Relaxed structures from a DFT study of these cases:
- a Ga vacancy with added H near the interface of amorphous HfO2 on amorphous InGaZnO4
- a Ga vacancy near the interface of amorphous HfO2 on amorphous InGaZnO4

They can include metastable forms and reference structures, such as a clean host or a free molecule. Learned potentials proposed many of the starting structures, and made any amorphous part.

A periodic cell (Ga19HHf40In20O160Zn20), relaxed in r2SCAN:
260
Lattice="11 0 0 0 11 0 0 0 26.3517" pbc="T T T"
O 7.895 1.009 0.043
O 6.101 8.344 0.092
In 1.768 9.261 0.243
O 4.449 5.663 0.449
O 5.217 0.046 0.453
Ga 0.914 4.315 0.704
O 3.492 8.228 0.682
In 9.557 2.132 0.867
O 10.398 5.556 0.891
Zn 5.298 1.984 0.997
O 0.244 7.925 1.122
O 7.646 9.748 1.523
Zn 7.033 7.499 1.61
O 7.229 5.406 1.707
In 4.894 9.548 1.832
O 0.799 10.265 1.839
In 1.929 1.028 1.887
In 9.735 9.552 1.852
O 0.812 2.84 1.981
O 1.887 5.361 1.965
Zn 7.326 0.577 2.076
O 3.706 2.151 2.174
In 3.695 6.582 2.216
Ga 9.041 5.495 2.259
O 8.833 7.443 2.319
O 6.66 2.402 2.386
Ga 0.705 6.757 2.486
O 9.327 0.787 2.578
O 9.258 3.631 2.649
O 5.42 7.735 2.791
O 3.252 10.449 2.817
Zn 2.989 3.752 2.912
Zn 6.215 4.203 2.906
O 2.034 7.816 3.146
O 5.888 10.852 3.398
O 4.536 4.882 3.474
O 10.502 5.919 3.645
Ga 1.664 9.62 3.559
Zn 4.287 0.949 3.7
In 0.153 3.838 3.774
Zn 8.152 2.501 3.889
O 10.384 9.297 3.919
O 1.26 0.664 4.048
In 10.224 0.406 4.542
In 9.182 7.624 4.543
O 2.035 4.049 4.592
O 7.716 6.026 4.595
In 5.872 7.229 4.779
Ga 6.868 10.429 4.87
O 3.772 6.881 4.954
O 7.354 8.708 4.996
O 6.789 3.35 5.062
O 8.187 0.771 5.175
O 10.236 2.67 5.189
O 3.785 1.791 5.355
O 2.161 9.511 5.399
In 3.69 4.868 5.55
In 2.066 0.68 6.04
Ga 7.301 4.862 5.972
Zn 5.443 2.238 6.095
Ga 3.078 8.092 6.103
O 5.987 0.174 6.33
O 5.674 5.664 6.392
O 0.019 10.756 6.41
O 9.963 7.557 6.501
O 4.801 8.572 6.753
Zn 0.453 8.823 6.763
Ga 10.696 3.136 6.923
Ga 7.742 1.09 7.053
O 1.876 7.482 7.321
O 1.068 1.992 7.522
O 0.12 4.839 7.468
O 8.387 4.958 7.462
Ga 4.883 10.255 7.51
O 3.333 4.52 7.587
O 9.229 2.243 7.706
O 6.496 2.353 7.734
Ga 9.803 6.171 7.659
O 3.148 10.832 7.719
Zn 5.582 7.076 7.771
O 8.445 10.621 7.9
Zn 1.799 5.706 8.098
In 10.395 0.398 8.285
O 7.207 7.389 8.721
O 0.621 9.598 8.794
Zn 2.19 2.451 8.998
In 7.965 3.491 9.007
Ga 4.462 4.593 9.119
O 5.755 10.552 9.084
In 7.552 9.336 9.238
O 4.525 6.483 9.31
Ga 2.356 10.147 9.296
O 10.231 6.797 9.406
Zn 5.588 1.516 9.524
O 4.021 2.849 9.624
O 6.235 4.57 9.934
O 3.656 9.043 9.987
O 2.177 5.79 10.063
Ga 10.855 8.485 10.093
O 2.174 0.685 10.242
O 10.097 0.971 10.178
O 7.302 2.003 10.336
In 6.347 6.665 10.595
Ga 3.133 7.325 10.569
O 9.24 9.273 10.574
O 1.274 3.055 10.665
O 9.108 4.102 10.72
Ga 9.598 5.857 10.906
O 1.357 8.259 11.139
O 6.412 8.833 11.062
Ga 4.924 10.015 11.13
O 4.977 0.853 11.34
Zn 0.627 1.244 11.275
Ga 1.548 4.688 11.412
In 8.616 0.813 11.547
In 3.334 2.036 11.659
Zn 6.688 3.317 11.705
O 8.182 6.687 11.678
O 4.492 6.827 11.939
O 0.001 5.556 12.09
O 3.153 4.101 12.207
In 8.244 8.752 12.449
In 9.701 3.381 12.709
O 10.51 1.439 12.825
O 4.162 9.552 12.767
O 7.473 10.7 12.836
Ga 4.315 5.274 12.937
O 7.875 2.299 12.952
O 5.931 4.381 13.082
Zn 1.124 8.391 13.051
O 2.346 1.031 13.222
O 10.242 8.978 13.22
Zn 5.326 8.243 13.456
O 1.974 6.594 13.555
O 0.732 3.698 13.69
O 7.098 7.91 13.935
H 10.172 9.449 14.062
O 9.212 4.771 14.158
Zn 3.226 10.425 14.15
Hf 0.386 5.562 14.291
Hf 7.007 0.968 14.443
Zn 8.043 6.4 14.431
Hf 1 1.82 14.482
O 5.152 2.075 14.674
O 4.306 5.519 14.776
O 1.905 8.842 14.808
O 9.98 7.012 15.01
Hf 5.749 3.985 15.225
Hf 3.047 7.102 15.316
O 4.683 8.273 15.343
O 8.392 10.973 15.421
O 0.367 0.134 15.52
O 10.214 2.473 15.526
O 7.481 2.747 15.583
O 5.773 10.842 15.732
O 2.27 2.511 15.884
O 7.136 5.373 15.932
O 1.675 5.632 15.924
O 3.075 10.88 16.03
Hf 8.986 4.022 16.127
O 10.149 5.995 16.092
Hf 9.693 0.81 16.524
Hf 4.423 1.32 16.48
Hf 1.343 9.728 16.697
Hf 5.907 9.032 16.755
O 4.851 3.519 16.939
O 7.63 8.068 16.883
O 2.483 7.785 17.193
O 10.898 8.192 17.228
O 10.981 4.163 17.42
Hf 0.763 6.415 17.604
Hf 1.858 3.31 17.659
O 5.185 7.362 17.835
O 10.493 10.508 17.883
O 5.804 1.3 18.021
O 8.43 4.55 17.962
Hf 6.911 6.109 17.968
O 9.272 1.932 18.19
Hf 9.121 8.691 18.174
O 3.365 2.029 18.326
O 2.265 10.175 18.383
O 8.023 10.372 18.54
O 5.147 9.793 18.554
O 2.197 5.108 18.659
O 0.921 2.049 18.883
Hf 5.205 3.052 19.049
Hf 3.607 8.39 18.998
Hf 9.942 3.72 19.204
O 5.899 4.957 19.172
O 8.184 7.103 19.162
O 10.642 5.925 19.294
Hf 9.666 0.444 19.618
Hf 6.306 0.163 19.745
Hf 2.527 0.717 19.739
O 1.651 7.648 19.655
O 10.005 8.712 20.025
O 6.837 2.345 20.115
O 4.549 1.163 20.398
O 8.712 4.677 20.508
Hf 1.425 5.686 20.482
O 0.49 0.069 20.624
O 4.269 7.4 20.621
O 3.023 9.793 20.627
O 9.667 2.189 20.723
O 4.245 3.773 20.769
O 0.454 3.983 20.791
O 8.145 0.079 20.917
Hf 9.288 6.601 20.895
Hf 0.796 9.019 21.046
O 2.283 1.923 21.431
O 6.003 9.821 21.448
Hf 7.579 3.42 21.63
Hf 4.635 5.615 21.683
O 0.191 6.926 21.767
O 7.924 7.744 21.828
Hf 0.381 2.18 21.854
O 6.55 5.148 22.123
O 2.556 5.841 22.099
Hf 4.155 2.25 22.304
Hf 4.2 9.156 22.268
Hf 7.936 9.691 22.383
O 2.092 8.611 22.611
O 10.106 9.454 22.581
O 4.051 0.139 22.837
O 6.186 2.36 22.842
O 8.979 5.597 22.863
O 5.097 7.304 23.094
O 8.722 2.84 23.223
O 4.184 4.215 23.234
O 0.618 0.754 23.444
O 0.418 3.328 23.513
Hf 7.269 6.649 23.519
Hf 1.538 6.921 23.527
O 8.541 0.041 24.002
O 7.286 8.677 24.1
O 3.287 2.039 24.282
Hf 9.713 4.346 24.319
Hf 10.422 10.359 24.37
O 6.147 0.243 24.545
O 3.986 9.197 24.513
Hf 7.315 1.947 24.555
O 0.095 5.958 24.623
O 5.914 5.743 24.847
O 2.973 6.296 24.751
Hf 4.149 0.181 24.871
O 0.637 8.559 24.901
Hf 1.229 2.007 24.988
Hf 4.06 4.287 25.209
O 8.48 6.292 25.271
Hf 4.626 7.36 25.326
O 8.268 3.547 25.597
O 5.604 2.98 25.703
Hf 7.299 9.973 25.775
O 10.817 0.762 25.911
O 10.781 3.305 25.919
Hf 10.155 7.213 25.891
O 9.325 9.201 25.911
O 2.299 3.636 26.001
O 2.406 0.329 26.104
Zn 6.964 4.86 26.23

A periodic cell (Ga19HHf40In20O160Zn20), relaxed in r2SCAN:
260
Lattice="11 0 0 0 11 0 0 0 26.3517" pbc="T T T"
O 7.887 1.023 0.062
O 6.075 8.355 0.096
In 1.745 9.27 0.241
O 4.42 5.671 0.441
O 5.204 0.057 0.472
Ga 0.877 4.31 0.713
O 3.468 8.236 0.68
In 9.558 2.116 0.892
O 10.376 5.557 0.895
Zn 5.274 1.993 1.006
O 0.224 7.926 1.128
O 7.633 9.746 1.528
Zn 7.014 7.486 1.589
O 7.207 5.398 1.692
In 4.877 9.545 1.834
In 1.914 1.021 1.9
In 9.716 9.54 1.863
O 0.782 10.26 1.856
O 0.772 2.823 1.987
O 1.865 5.347 1.974
Zn 7.299 0.568 2.084
O 3.683 2.148 2.194
In 3.668 6.582 2.202
Ga 9.015 5.487 2.264
O 8.808 7.434 2.321
O 6.628 2.387 2.41
Ga 0.684 6.75 2.485
O 9.297 0.793 2.618
O 9.235 3.627 2.667
O 5.399 7.722 2.779
O 3.241 10.44 2.836
Zn 2.971 3.759 2.91
Zn 6.207 4.196 2.899
O 2.02 7.803 3.145
O 5.878 10.833 3.424
O 4.531 4.883 3.474
O 10.489 5.913 3.649
Ga 1.657 9.603 3.573
Zn 4.284 0.943 3.711
In 0.134 3.83 3.789
Zn 8.135 2.465 3.892
O 10.363 9.28 3.93
O 1.248 0.635 4.07
In 9.169 7.603 4.545
In 10.211 0.383 4.566
O 2.023 4.037 4.596
O 7.723 5.986 4.567
In 5.859 7.19 4.746
Ga 6.852 10.398 4.898
O 3.752 6.864 4.975
O 7.334 8.671 5.011
O 6.783 3.311 5.08
O 8.182 0.727 5.221
O 10.235 2.65 5.212
O 3.779 1.763 5.378
O 2.129 9.463 5.428
In 3.699 4.842 5.544
Ga 7.307 4.833 5.955
In 2.059 0.649 6.053
Zn 5.433 2.21 6.13
Ga 3.081 8.066 6.145
O 5.987 0.143 6.371
O 5.695 5.664 6.362
O 0.008 10.734 6.436
O 9.966 7.523 6.502
O 4.803 8.562 6.768
Zn 0.443 8.795 6.772
Ga 10.683 3.102 6.948
Ga 7.732 1.049 7.093
O 1.889 7.463 7.391
O 0.092 4.812 7.486
O 8.355 4.954 7.478
O 1.054 1.955 7.562
O 3.335 4.467 7.563
Ga 4.877 10.227 7.553
O 9.221 2.219 7.747
Ga 9.78 6.154 7.674
Zn 5.687 7.079 7.723
O 3.13 10.806 7.734
O 6.497 2.326 7.756
Zn 1.794 5.633 8.036
O 8.449 10.596 7.977
In 10.4 0.388 8.314
O 7.256 7.409 8.768
O 0.566 9.552 8.82
Zn 2.201 2.31 9.042
In 7.92 3.486 9.016
O 5.761 10.543 9.12
Ga 4.319 4.585 9.198
O 4.587 6.482 9.209
In 7.576 9.346 9.346
Ga 2.326 10.052 9.28
O 10.222 6.775 9.419
Zn 5.581 1.496 9.57
O 4.013 2.776 9.638
O 3.709 8.989 9.872
O 6.171 4.536 10.003
O 2.413 5.539 10.006
Ga 10.87 8.418 10.142
O 10.102 0.885 10.234
O 2.179 0.552 10.291
O 7.278 2.008 10.362
Ga 3.219 7.233 10.406
In 6.341 6.631 10.581
O 9.102 4.088 10.723
O 1.364 2.925 10.757
O 9.288 9.191 10.771
Ga 9.631 5.831 10.933
O 1.497 8.143 10.991
O 6.385 8.836 11.118
Ga 4.845 9.966 11.092
Zn 0.643 1.131 11.335
O 4.983 0.771 11.41
Ga 1.656 4.578 11.448
In 8.578 0.845 11.569
In 3.352 1.974 11.7
Zn 6.704 3.433 11.73
O 8.163 6.619 11.702
O 4.516 6.795 11.848
O 0.145 5.538 11.959
O 3.278 4.036 12.258
In 8.159 8.718 12.549
In 9.747 3.369 12.71
O 3.882 9.434 12.679
O 10.516 1.43 12.863
O 7.857 2.351 12.941
Zn 1.794 8.303 12.883
O 7.55 10.701 12.923
Ga 4.197 5.387 13.048
O 6.031 4.626 13.135
O 10.702 7.662 13.243
O 2.333 1.025 13.269
Zn 5.22 8.247 13.385
O 2.319 6.479 13.508
O 0.745 3.807 13.677
Zn 7.539 5.95 13.774
O 6.952 7.747 13.871
O 9.216 4.927 13.951
O 9.896 8.599 14.044
Hf 0.357 5.745 14.179
Zn 3.217 10.423 14.204
H 10.505 9.334 14.253
Hf 7.035 1.05 14.495
Hf 1.01 1.919 14.502
O 5.158 2.122 14.667
O 1.865 8.773 14.807
O 4.388 5.553 14.893
Hf 5.762 3.996 15.293
O 4.636 8.414 15.274
Hf 3.114 7.105 15.439
O 8.391 0.049 15.506
O 0.388 0.202 15.521
O 10.212 2.578 15.486
O 7.524 2.826 15.548
O 5.763 10.898 15.711
O 1.674 5.659 15.834
O 2.3 2.527 15.908
O 7.151 5.404 15.891
O 10.223 5.989 15.889
Hf 9.063 4.246 16.058
O 3.077 10.862 16.066
Hf 9.719 0.92 16.535
Hf 4.403 1.345 16.49
Hf 1.298 9.735 16.724
Hf 5.849 9.091 16.754
O 7.567 8.152 16.888
O 4.822 3.51 16.958
O 10.808 8.206 17.148
O 2.392 7.815 17.229
O 10.995 4.137 17.441
Hf 0.589 6.348 17.426
Hf 1.878 3.328 17.695
O 5.093 7.375 17.722
O 8.474 4.635 17.903
Hf 6.907 6.163 17.89
O 10.472 10.544 17.866
O 5.793 1.309 18.026
O 9.261 1.945 18.234
Hf 9.084 8.748 18.155
O 3.368 2.033 18.348
O 2.218 10.199 18.402
O 2.155 5.166 18.6
O 5.122 9.802 18.573
O 7.992 10.413 18.584
O 0.931 2.059 18.9
Hf 3.553 8.415 19.008
Hf 5.219 3.076 19.056
O 5.917 4.969 19.059
O 8.161 7.146 19.133
Hf 9.921 3.729 19.194
O 10.613 5.982 19.255
Hf 9.65 0.449 19.646
O 1.648 7.741 19.744
Hf 6.298 0.183 19.764
Hf 2.519 0.739 19.761
O 9.973 8.802 20.012
O 6.84 2.378 20.132
O 4.551 1.193 20.423
Hf 1.391 5.763 20.407
O 8.673 4.701 20.466
O 0.484 0.109 20.649
O 4.258 7.401 20.595
O 3.034 9.837 20.642
O 9.657 2.214 20.735
O 4.266 3.813 20.76
O 0.432 4.03 20.76
Hf 9.254 6.615 20.858
O 8.126 0.117 20.957
Hf 0.755 9.06 21.075
O 2.281 1.967 21.441
O 5.99 9.833 21.46
Hf 7.584 3.457 21.649
Hf 4.59 5.65 21.702
Hf 0.374 2.236 21.849
O 0.134 6.957 21.757
O 7.919 7.755 21.833
O 6.516 5.176 22.108
O 2.504 5.851 22.063
Hf 4.152 2.279 22.306
Hf 4.181 9.192 22.277
Hf 7.92 9.702 22.392
O 2.075 8.628 22.625
O 10.083 9.475 22.595
O 8.933 5.556 22.839
O 4.04 0.171 22.853
O 6.182 2.4 22.865
O 5.064 7.327 23.094
O 8.732 2.827 23.226
O 4.145 4.235 23.234
O 0.592 0.782 23.449
O 0.416 3.36 23.52
Hf 7.25 6.653 23.513
Hf 1.509 6.921 23.497
O 8.52 0.051 24.024
O 7.259 8.688 24.104
O 3.278 2.068 24.303
Hf 9.689 4.362 24.322
Hf 10.409 10.375 24.381
O 3.973 9.223 24.522
O 6.131 0.265 24.563
Hf 7.326 1.95 24.552
O 0.071 5.972 24.616
O 2.946 6.31 24.735
O 5.89 5.763 24.841
Hf 4.136 0.205 24.885
O 0.611 8.575 24.905
Hf 1.209 2.019 24.989
Hf 4.019 4.293 25.209
O 8.471 6.307 25.247
Hf 4.599 7.373 25.316
O 8.235 3.566 25.579
O 5.578 3.017 25.735
Hf 7.283 9.981 25.78
O 10.812 0.76 25.928
O 10.747 3.3 25.922
Hf 10.136 7.222 25.887
O 9.305 9.208 25.918
O 2.267 3.648 26.014
O 2.393 0.34 26.118
Zn 6.895 4.829 26.227

A periodic cell (Ga19HHf40In20O160Zn20), relaxed in r2SCAN:
260
Lattice="11 0 0 0 11 0 0 0 26.3517" pbc="T T T"
O 7.914 1.056 0.054
O 6.066 8.378 0.113
In 1.73 9.287 0.278
O 5.206 0.079 0.483
O 4.397 5.696 0.452
Ga 0.842 4.324 0.727
O 3.455 8.253 0.69
In 9.583 2.107 0.934
O 10.345 5.571 0.884
Zn 5.238 2.024 1.022
O 0.192 7.941 1.143
O 7.618 9.782 1.532
Zn 6.954 7.446 1.597
O 7.171 5.386 1.681
In 4.863 9.554 1.838
In 1.886 1.029 1.916
In 9.684 9.542 1.875
O 0.743 10.277 1.87
O 0.726 2.817 1.988
O 1.82 5.349 2.003
Zn 7.27 0.6 2.065
O 3.65 2.154 2.211
Ga 8.98 5.489 2.239
In 3.634 6.583 2.219
O 8.761 7.435 2.301
O 6.616 2.41 2.389
Ga 0.647 6.765 2.501
O 9.267 0.816 2.649
O 9.213 3.642 2.657
O 5.356 7.73 2.802
O 3.21 10.439 2.832
Zn 2.955 3.766 2.939
Zn 6.182 4.205 2.943
O 1.989 7.82 3.138
O 5.842 10.852 3.402
O 4.493 4.89 3.493
O 10.44 5.923 3.647
Ga 1.631 9.614 3.585
Zn 4.235 0.934 3.721
In 0.096 3.842 3.792
Zn 8.129 2.453 3.879
O 10.303 9.278 3.935
O 1.221 0.62 4.09
O 7.626 5.992 4.542
In 9.091 7.6 4.522
In 10.183 0.373 4.588
O 1.979 4.005 4.612
In 5.762 7.193 4.788
Ga 6.819 10.386 4.86
O 6.741 3.297 5.028
O 3.652 6.828 4.983
O 7.268 8.657 5.004
O 8.146 0.699 5.213
O 10.193 2.642 5.195
O 3.726 1.75 5.387
O 2.075 9.448 5.438
In 3.612 4.824 5.606
Ga 7.234 4.823 5.913
In 2.014 0.633 6.084
Zn 5.407 2.178 6.076
Ga 2.981 8.023 6.159
O 5.939 0.098 6.335
O 5.608 5.607 6.362
O 9.899 7.523 6.466
O 10.957 10.738 6.468
O 4.734 8.477 6.756
Zn 0.367 8.8 6.777
Ga 10.638 3.087 6.937
Ga 7.715 0.997 7.076
O 8.326 4.909 7.393
O 1.787 7.451 7.413
O 0.057 4.794 7.471
Ga 4.838 10.163 7.493
O 1.006 1.946 7.571
O 3.243 4.542 7.641
Ga 9.738 6.122 7.596
O 9.18 2.185 7.713
O 6.459 2.277 7.691
O 3.104 10.749 7.728
Zn 5.516 6.968 7.778
O 8.428 10.584 8.015
Zn 1.707 5.657 8.188
In 10.372 0.4 8.377
O 7.177 7.279 8.694
O 0.555 9.563 8.824
In 7.832 3.459 8.92
Zn 2.089 2.31 9.089
O 5.715 10.438 9.062
Ga 4.236 4.53 9.29
O 4.494 6.438 9.345
O 10.203 6.767 9.328
In 7.515 9.215 9.255
Ga 2.325 10.027 9.287
Zn 5.539 1.423 9.457
O 3.97 2.684 9.519
O 6.106 4.472 10.005
O 3.613 8.92 9.974
Ga 10.832 8.401 10.081
O 7.259 1.914 10.249
O 2.292 5.544 10.183
O 2.119 0.498 10.313
O 10.101 1.073 10.27
O 8.985 4.106 10.56
In 6.299 6.6 10.578
Ga 3.107 7.214 10.609
O 9.21 9.16 10.613
Ga 9.568 5.828 10.796
O 1.439 2.86 10.851
O 6.394 8.745 11.063
Ga 4.901 9.912 11.074
O 1.316 8.075 11.152
O 5.04 0.739 11.301
In 8.491 0.633 11.4
Zn 0.6 0.939 11.491
In 3.368 1.867 11.603
Zn 6.727 3.268 11.628
Ga 1.692 4.459 11.67
O 8.124 6.558 11.653
O 10.965 5.338 11.907
O 4.443 6.747 12.015
O 3.564 3.962 12.055
In 9.658 3.44 12.483
In 8.4 8.611 12.587
O 10.671 10.419 12.597
O 4.087 9.508 12.699
O 7.969 2.187 12.823
Zn 0.768 8.867 12.867
O 7.593 10.561 12.895
O 10.906 1.975 12.992
Ga 4.546 5.153 12.961
O 6.308 4.502 13.102
O 10.231 7.653 13.269
O 2.53 1.105 13.361
Zn 5.257 8.196 13.396
H 10.623 10.874 13.452
O 1.358 4.317 13.663
Zn 7.644 5.969 13.77
O 7.026 7.747 13.879
O 9.311 4.888 13.964
Hf 0.146 6.045 13.991
Zn 3.35 10.416 14.16
Hf 7.221 0.918 14.462
Hf 1.312 2.291 14.452
O 1.862 7.317 14.649
O 1.63 8.795 14.646
O 5.377 2.043 14.709
O 4.53 5.341 14.784
O 4.544 8.359 15.243
Hf 6.048 3.878 15.293
O 8.71 0.055 15.378
O 0.679 0.399 15.527
O 7.827 2.746 15.508
O 10.585 2.77 15.546
O 5.971 10.802 15.702
O 7.357 5.373 15.847
O 10.482 5.994 15.874
O 2.658 2.563 15.952
Hf 3.68 6.717 16.045
Hf 9.286 4.276 16.058
O 3.248 10.759 16.051
Hf 9.951 1.047 16.438
O 2.185 5.371 16.414
Hf 4.467 1.341 16.477
Hf 5.85 9.03 16.665
Hf 1.348 9.833 16.729
O 7.593 8.138 16.903
O 5.126 3.531 16.975
O 10.893 8.246 17.145
O 2.488 7.936 17.312
O 5.18 6.99 17.362
O 0.131 4.262 17.527
Hf 0.754 6.417 17.482
Hf 2.069 3.561 17.647
O 10.546 10.612 17.77
O 8.609 4.633 17.887
Hf 7.093 6.079 17.886
O 5.787 1.226 18.043
Hf 9.134 8.797 18.111
O 9.404 1.975 18.179
O 3.468 2.183 18.357
O 2.235 10.374 18.413
O 5.177 9.598 18.513
O 8.018 10.442 18.553
O 1.048 2.284 18.945
O 2.325 5.205 18.9
Hf 5.322 3.082 19.081
O 6.069 4.972 19.113
O 8.265 7.185 19.135
Hf 10.064 3.712 19.207
Hf 3.411 8.614 19.165
O 10.676 6.066 19.274
Hf 9.667 0.437 19.61
Hf 6.336 0.152 19.758
Hf 2.523 0.938 19.75
O 1.576 7.849 19.817
O 9.993 9.094 19.958
O 6.912 2.347 20.133
O 4.583 1.224 20.427
O 8.713 4.68 20.427
Hf 1.372 5.829 20.512
O 4.236 7.481 20.61
O 0.519 0.227 20.653
O 9.701 2.201 20.703
O 3.027 9.954 20.677
O 4.382 3.83 20.785
O 8.131 0.122 20.94
O 0.386 4.114 20.89
Hf 9.265 6.56 20.881
Hf 0.699 9.185 21.143
O 2.304 2.058 21.491
O 5.997 9.841 21.456
Hf 7.612 3.49 21.643
Hf 4.592 5.688 21.704
O 0.082 7.049 21.818
O 7.976 7.771 21.841
Hf 0.371 2.255 21.877
O 6.524 5.224 22.103
O 2.521 5.935 22.13
Hf 4.189 2.315 22.323
Hf 4.183 9.231 22.321
Hf 7.93 9.716 22.383
O 2.082 8.703 22.646
O 10.1 9.533 22.604
O 8.913 5.525 22.821
O 4.07 0.214 22.877
O 6.222 2.445 22.876
O 5.069 7.359 23.103
O 8.803 2.811 23.174
O 4.147 4.276 23.238
O 0.604 0.799 23.469
Hf 7.241 6.676 23.523
Hf 1.499 7.005 23.541
O 0.443 3.375 23.565
O 8.526 0.083 24.014
O 7.246 8.728 24.097
O 3.294 2.11 24.337
Hf 9.703 4.374 24.309
Hf 10.408 10.41 24.416
Hf 7.388 1.947 24.52
O 3.993 9.258 24.534
O 6.138 0.306 24.581
O 0.062 6.001 24.618
O 2.925 6.359 24.768
Hf 4.143 0.243 24.913
O 5.881 5.798 24.856
O 0.604 8.609 24.925
Hf 1.215 2.045 25.009
Hf 3.988 4.32 25.216
O 8.465 6.36 25.218
Hf 4.594 7.394 25.333
O 8.194 3.615 25.487
O 5.543 3.075 25.78
Hf 7.271 10.004 25.79
O 10.823 0.771 25.948
O 10.712 3.306 25.938
Hf 10.116 7.241 25.89
O 9.291 9.236 25.919
O 2.239 3.679 26.033
O 2.395 0.352 26.138
Zn 6.815 4.77 26.239
